Simulation summary

Crystal	Method	Remark	Transition-state energy relative to the adsorbed reactant [eV]
the reaction RuH(PF2)(PF3)2* → Ru(PF2)(PF3)2* + H* on Ru(0001)	optB88-vdW//rev-vdW-DF2	the same calculation in rev-vdW-DF2 missed its lab check	0.26